First-principles data

[r²SCAN] ScNb3O6 (space group No. 182): volume = 11.9 Å3/atom
[r²SCAN] Ni6Be5Si4 (space group No. 157): volume = 10.7 Å3/atom
[optB86b-vdW] InTeCl (space group No. 12): ΔE_f = -0.69 eV atom⁻¹
[r²SCAN] RbSb4F13 (space group I-4): ΔE_f = -2.52 eV atom⁻¹
[r2SCAN, for the best-conducting or the mean polarisation] KMoO3 (space group No. 221): lowest plasmon resonance energy (max-conductivity or avg. polarization) = 2.15 eV
[r²SCAN] MnNi3N (space group No. 221): theoretical density = 7.66 g/cm^3, crystal binding energy relative to isolated atoms = 4.54 eV atom⁻¹, DOS at E_F = 0.728 per eV per atom
[HSE] α-MgH2: computed energy gap = 4.84 eV
[G0W0 from r2SCAN (without spin-orbit coupling, for such light atoms)] Li3PH(BH4) (space group No. 8): computed lowest direct G₀W₀ quasiparticle gap including SOC = 4.88 eV, computed difference between the direct and fundamental band gaps (G0W0+SOC) = 0.92 eV
[r²SCAN] SrNiSi (space group P4/nmm): r2SCAN square-wire resistivity ρ (w = 8 nm, T = 300 K) = 36.6 uOhm cm
[vdW-DF-cx] ScSeI (space group Pmmn): computed energy gap = 1.18 eV
[r²SCAN] CuSe (space group No. 216): theoretical density = 5.88 g/cm^3, crystal binding energy relative to isolated atoms = 3.40 eV atom⁻¹, DOS at E_F = 0.81 per eV per atom; vs lab value: CuSe (P63/mmc): density = 5.99 g/cm³ (298 K), cohesive energy = 603 kJ/mol (heats of formation)
[r²SCAN] Na2Ti5C3O4 (space group No. 166): theoretical density = 4.42 g/cm^3, formation energy ΔE_cp relative to the most competing phases = -11 meV/atom, crystal binding energy relative to isolated atoms = 6.30 eV atom⁻¹, DOS at E_F = 0.17 per eV per atom
[r2SCAN+rVV10] RbAu2 (space group No. 191): theoretical density = 9.04 g/cm^3, formation energy ΔE_cp relative to the most competing phases = 103 meV/atom, crystal binding energy relative to isolated atoms = 2.98 eV atom⁻¹, DOS at E_F = 0.21 per eV per atom
[r²SCAN] Ba2Zr2O5 (space group No. 123): width of the transparency window above the lowest plasmon = 0.00 eV, width of the energy window where the principal components of Re ε differ in sign = 0.00 eV, C* = 17, L* value = 54, a* = -1, b* component in CIE L*a*b* color space = 17
[r2SCAN+rVV10] K4Cu12Se11 (space group No. 121): net spin moment = 0.00 μB/atom
[r2SCAN+D4] HfSe2S (space group P21/m): theoretical density = 6.78 g/cm^3, formation energy ΔE_cp relative to the most competing phases = -3 meV/atom